[HSE06 on r2SCAN+rVV10 geometries] polar orthorhombic (Pca21) HfO2 with Ce on 18.8% of the cation sites, stress-free, one quasi-random Hf26Ce6O64 cell, uniform polarization reversal with oxygen crossing the cation planes, through Pbcm: calculated bandgap energy (at the transition state) = 3.5 eV
[r2SCAN+rVV10] rocksalt MgO, (001) film at 0% biaxial strain, space group Fm-3m (remark: not checked against measurements): calculated bandgap energy = 5.8 eV
[DFT (PBEsol)] monoclinic (P21/c) Hf0.5Zr0.5O2, clamped to the polar phase's (111) plane at -2% biaxial strain, in its own lowest orientation, one quasi-random Hf16Zr16O64 cell (remark: not checked against measurements; the monoclinic phase is strongly distorted): calculated bandgap energy = 4.2 eV
[HSE06 hybrid DFT] HfO2 (polar orthorhombic Pca2₁) doped with Lu on 12.5% of the cation sublattice and charge-balanced by vacancies on 3.12% of O sites, stress-free, Hf28Lu4O62 SQS supercell, one configuration (remark: not checked against measurements): calculated bandgap energy (counting any defect levels) = 5.4 eV
[HSE06 on r2SCAN+rVV10 geometries] Ca/V co-substituted wurtzite AlN with cation-site fractions of 4.17% Ca and 2.08% V, stress-free, Al45Ca2VN48 SQS supercell, one configuration (remark: this method missed its lab check): calculated bandgap energy (counting any defect levels) = 2.5 eV
[HSE06 on r2SCAN+rVV10 geometries] Zn/Si co-substituted wurtzite AlN with cation-site fractions of 8.33% Zn and 8.33% Si, film orientation (0001), -1% biaxial strain, Al40Zn4Si4N48 simulation cell, one quasi-random structure (remark: this method missed its lab check): calculated bandgap energy (counting any defect levels) = 4.8 eV
[r2SCAN meta-GGA] antipolar Pbca phase of ZrO2 with Sr substituted on 3.12% of the cation sites and 1.56% of the O sites vacant for charge compensation, coherent with the (001) plane of the polar phase at +2% biaxial strain, in its own most stable orientation, one SQS supercell (Zr31SrO63) (remark: not checked against measurements): calculated bandgap energy (counting any defect levels) = 4.2 eV
[HSE06 on r2SCAN+rVV10 geometries] wurtzite-type GaN with boron substituted on 8.33% of the cation sites, stress-free, Ga44B4N48 SQS supercell, one configuration (remark: this method missed its lab check): calculated bandgap energy (counting any defect levels) = 3.5 eV
[HSE06 hybrid DFT] wurtzite-type ZnO with calcium substituted on 16.7% of the cation sites, stress-free, Zn40Ca8O48 SQS supercell, one configuration (remark: this method missed its lab check): calculated bandgap energy (counting any defect levels) = 2.9 eV
[HSE06 on r2SCAN+rVV10 geometries] monoclinic (P21/c) ZrO2 with Y on 6.25% of the cation sites and Nb on 6.25% of the cation sites, clamped to the polar phase's (001) plane at 0% biaxial strain, in its own lowest orientation, one quasi-random Zr28Y2Nb2O64 cell (remark: not checked against measurements): calculated bandgap energy (counting any defect levels) = 4.7 eV
[HSE06 hybrid DFT] monoclinic (P21/c) ZrO2 with Mg on 3.12% of the cation sites and W on 3.12% of the cation sites, stress-free, one quasi-random Zr30MgWO64 cell (remark: not checked against measurements): calculated bandgap energy (counting any defect levels) = 3.9 eV
[HSE06 on r2SCAN+rVV10 geometries] wurtzite AlN with Ca on 8.33% of the cation sites and Zr on 8.33% of the cation sites, (0001) film at +3% biaxial strain, one quasi-random Al40Ca4Zr4N48 cell (remark: this method missed its lab check): calculated bandgap energy (counting any defect levels) = 3.4 eV
[DFT-LDA] Mg/Ti co-substituted wurtzite AlN with cation-site fractions of 8.33% Mg and 8.33% Ti, film orientation (0001), -3% biaxial strain, Al40Mg4Ti4N48 simulation cell, one quasi-random structure (remark: the same calculation in HSE06 missed its lab check): calculated bandgap energy (counting any defect levels) = 2.0 eV
[HSE06 on r2SCAN+rVV10 geometries] Al0.83Sc0.17N with 16.7% cation-site La doping in the layered-hexagonal (h-BN-type) phase, layers held planar, stress-free, Al32Sc8La8N48 SQS supercell, one configuration (remark: this method missed its lab check): calculated bandgap energy (counting any defect levels) = 2.4 eV
[HSE06 on r2SCAN+rVV10 geometries] PrAlO3 with the ilmenite structure, relaxed to zero stress, R-3 symmetry (remark: not checked against measurements; the ilmenite-type cell's phonons weren't tested; 4f levels left out): calculated bandgap energy = 5.5 eV
[HSE06 on r2SCAN+rVV10 geometries] Ruddlesden-Popper Sr3Ti2O7, (001) film clamped to the lattice of SrVO3, space group Ccce (remark: not checked against measurements): calculated bandgap energy = 3.6 eV
[r2SCAN meta-GGA] tetragonal P42/nmc HfO2 co-doped with Al on 6.25% of cation sites and F on 3.12% of anion sites, stress-free, Hf30Al2O62F2 SQS supercell, one configuration (remark: not checked against measurements; the tetragonal cell is distorted, and is tetragonal only on average; the atoms moved further after the cell was relaxed, which leaves some stress): calculated bandgap energy (counting any defect levels) = 5.0 eV
[r2SCAN+rVV10] non-polar orthorhombic Hf0.5Zr0.5O2 (space group Pbcn) doped with 37.5 cat.% Ti, stress-free, Ti12Hf10Zr10O64 SQS supercell, one configuration (remark: not checked against measurements): calculated bandgap energy (counting any defect levels) = 3.4 eV
[HSE06 on r2SCAN+rVV10 geometries] wurtzite-type Al0.75Sc0.25N with gadolinium substituted on 8.33% of the cation sites, stress-free, Al32Sc12Gd4N48 SQS supercell, one configuration (remark: this method missed its lab check; 4f levels left out): calculated bandgap energy (counting any defect levels) = 4.4 eV
[HSE06 on r2SCAN+rVV10 geometries] wurtzite-type Al0.67Sc0.33N with boron substituted on 8.33% of the cation sites, film orientation (0001), +1% biaxial strain, Al28Sc16B4N48 simulation cell, one quasi-random structure (remark: this method missed its lab check): calculated bandgap energy (counting any defect levels) = 3.5 eV
[HSE06 on r2SCAN+rVV10 geometries] Ca/Ta co-substituted wurtzite GaN with cation-site fractions of 4.17% Ca and 2.08% Ta, stress-free, Ga45Ca2TaN48 SQS supercell, one configuration (remark: this method missed its lab check): calculated bandgap energy (counting any defect levels) = 3.1 eV
[HSE06 on r2SCAN+rVV10 geometries] cell of 16 TiO2 units in the α-PbO2 structure with 1 Ti exchanged for Y and 1 O for F, energetically preferred among sampled configurations, mechanically free, P1 structure (remark: not checked against measurements; the α-PbO2-type cell's phonons weren't tested): calculated bandgap energy = 4.3 eV
[HSE06 on r2SCAN+rVV10 geometries] (21-30)-plane 180° domain wall of wz-BeO, kinked IDB*, kink spacing 2½ cells, migrating by kink motion, -4% biaxial strain perpendicular to the polar axis (remark: not checked against measurements; small changes of the gap are unreliable): calculated bandgap energy (of a single domain, on the supercell's k-mesh) = 10.1 eV, calculated bandgap energy (with the walls, on the supercell's k-mesh) = 10.2 eV, VBM position relative to the single-domain VBM = -0.04 eV, conduction-band edge shift relative to a single domain = 0.02 eV
[DFT (PBEsol)] perovskite-structured BaTiO3, monoclinic Cm structure, constrained to the SrMoO3 lattice in the (001) film plane (remark: not checked against measurements): calculated bandgap energy = 2.0 eV